* Cs4AuInSn3 [Cc]: PBE net magnetic moment μ 0.00 Bohr magnetons per atom
* Heusler YCu2In [Fm-3m]: PBE B0 85 GPa
* Mg4TeSe3 [No. 121]: HSEsol calculated minimum direct band gap 3.21 eV, D_calc 3.48 g cm⁻³, E_hull (compound itself excluded from the hull) 34 meV atom⁻¹
* CsTlF2 [No. 15]: r2SCAN+rVV10 atomic volume 23.7 Å³/atom
* Mg4PdPt [No. 140]: PBE atomic volume 19.6 Å³/atom
* PbTa2S3 [No. 187]: r²SCAN net magnetic moment μ 0.00 Bohr magnetons per atom
* CaU3N6 [No. 164]: r²SCAN formation energy from the elements -1.57 eV/atom
* AgGaP2S6 [No. 163]: r2SCAN+rVV10 calculated band-gap energy 1.28 eV
* BaLaFe8 [No. 123]: r²SCAN formation energy from the elements 0.43 eV/atom
* zinc cadmium selenocyanate (CdZn(SeCN)4) [No. 82]: r²SCAN net magnetic moment μ 0.00 Bohr magnetons per atom
* MnCoSb [No. 215]: r²SCAN atomic volume 16.8 Å³/atom
* Li2Sr2C6Se3 [No. 164]: r2SCAN+rVV10 atomic volume 18.0 Å³/atom
* Cs2CrP2 [No. 2]: r2SCAN+rVV10 maximum magnetic moment on an individual atom 1.87 Bohr magnetons, saturation magnetization 0.00 T, energetic preference for ferromagnetism over the lowest-lying alternative ordering -22 meV per magnetic atom
* SiCl4 [P21/c]: r2SCAN+D4 atomic volume 28.3 Å³/atom
* KMoF4 [No. 12]: r²SCAN calculated band-gap energy 2.22 eV
* NiMoF6 [No. 148]: r2SCAN+U D_calc 4.33 g cm⁻³, E_hull (compound itself excluded from the hull) -28 meV atom⁻¹
* Rb2MgI4 [No. 139]: HSE06 calculated minimum direct band gap 3.81 eV
* vanadium monosulfide (VS) [No. 186]: PBE net magnetic moment μ 0.00 Bohr magnetons per atom
* KSbO2 [No. 15]: r2SCAN+rVV10 G 21 GPa, Young's modulus E 52 GPa
* BaAgTeCl [No. 129]: HSE06 calculated band-gap energy 2.18 eV
* LiCa3OsO6 [R-3c]: r²SCAN formation energy from the elements -2.52 eV/atom
* brownmillerite-type La2Co2O5, transition: Néel: r2SCAN+U fit to orders mean-field Néel temperature T_N from energy mapping 291 K, Weiss temperature θ from a fit to spin-configuration energies -239 K, magnon bandwidth from energy mapping 59 meV, spin-wave velocity vsw from exchange constants fitted to different magnetic orders 10.2 km s⁻¹
* chalcopyrite copper indium sulfide [No. 122]: r2SCANh net magnetic moment μ 0.00 Bohr magnetons per atom
* eitelite Na2Mg(CO3)2: HSE06 calculated minimum direct band gap 6.69 eV